First-principles data

When Ti4ZnBi (space group Cmmm) is calculated with r2SCAN, the reflectance (450 nm) is 50 %, the reflectance (550 nm) is 50 %, the reflectance (633 nm) is 51 % and the reflectance (650 nm) is 50 %.
When Mn2RhZn (space group F-43m) is calculated with r2SCAN, the reflectance (450 nm) is 54 %, the reflectance (550 nm) is 53 %, the reflectance (633 nm) is 53 % and the reflectance (650 nm) is 53 %.
We ran r2SCAN on tetragonal Ca2Rh4InSb3 (calcium rhodium indium antimonide) (space group P-4m2, No. 115) and found that its reflectance (450 nm) is 43 %, its reflectance (550 nm) is 53 %, its reflectance (633 nm) is 55 % and its reflectance (650 nm) is 57 %.
We ran r2SCAN on BaMg2AgGa (space group I4mm) and found that its reflectance (450 nm) is 62 %, its reflectance (550 nm) is 65 %, its reflectance (633 nm) is 63 % and its reflectance (650 nm) is 64 %.
We ran r2SCAN on Mg5CuAu6 (space group Immm) and found that its reflectance (450 nm) is 80 %, its reflectance (550 nm) is 84 %, its reflectance (633 nm) is 83 % and its reflectance (650 nm) is 82 %.
When tetragonal Ti-Cr-Cu compound Ti2CrCu (space group P4/mmm, No. 123) is calculated with r2SCAN, the reflectance (450 nm) is 48 %, the reflectance (550 nm) is 51 %, the reflectance (633 nm) is 53 % and the reflectance (650 nm) is 53 %.
We ran r2SCAN on SrNi2In3 (space group Cmcm) and found that its reflectance (450 nm) is 52 %, its reflectance (550 nm) is 47 %, its reflectance (633 nm) is 51 % and its reflectance (650 nm) is 51 %.
When tetragonal Co-Al compound Co4Al (space group I4/m, No. 87) is calculated with r2SCAN, the reflectance (450 nm) is 57 %, the reflectance (550 nm) is 57 %, the reflectance (633 nm) is 62 % and the reflectance (650 nm) is 63 %.
We ran r2SCAN on orthorhombic Y7Pt2Se2 (yttrium platinum selenide) (space group Imm2, No. 44) and found that its reflectance (450 nm) is 34 %, its reflectance (550 nm) is 43 %, its reflectance (633 nm) is 48 % and its reflectance (650 nm) is 48 %.
When tetragonal Sc2TiAlN (scandium titanium aluminum nitride) (space group P4/mmm, No. 123) is calculated with r2SCAN, the reflectance (450 nm) is 56 %, the reflectance (550 nm) is 52 %, the reflectance (633 nm) is 48 % and the reflectance (650 nm) is 48 %.
When hexagonal Hf-Ti-Ni-Al compound HfTiNi4Al2 (space group P-6m2, No. 187) is calculated with r2SCAN, the reflectance (450 nm) is 51 %, the reflectance (550 nm) is 53 %, the reflectance (633 nm) is 49 % and the reflectance (650 nm) is 48 %.
When monoclinic Sc4SbPTe2 (space group P2/m, No. 10) is calculated with r2SCAN, the reflectance (450 nm) is 33 %, the reflectance (550 nm) is 33 %, the reflectance (633 nm) is 36 % and the reflectance (650 nm) is 36 %.